Computed values

[harmonic transition-state theory on RPBE//rev-vdW-DF2] reaction H2* → 2 H* on Si-terminated NiSi2(111) precovered with 7.8 H per nm², lateral cell area: 1.15 nm² (remark: DFT didn't follow the whole path): log10(kf/s⁻¹) at 200 °C = -2.7, log10(kf/s⁻¹) at 300 °C = -0.6, log10(kf/s⁻¹) at 400 °C = 0.9, log₁₀(k_−1/s⁻¹), reverse step, per site with θ = 1 for each reacting adsorbate, T = 300 °C = 6.2, log10 of the reactive sticking probability at 300 °C, assuming no blocking by the layer = -12.6
[r²SCAN] amorphous ternary oxide containing indium and zinc in a mole ratio of 1 to 5, O atom (bonded to 2 In and 1 Zn; 3.62 Å from the defect) at an O vacancy (charge 0; the missing O was bonded to 1 In and 3 Zn; nearest metals Zn at 1.5 Å, Zn at 2.0 Å, Zn at 2.4 Å, In at 2.5 Å and Zn at 3.1 Å) (remark: such values missed their lab check; a learned potential made the glass): C_Q (e²qQ/h) of ¹⁷O = 5.54 MHz, quadrupolar asymmetry parameter ηQ = 0.24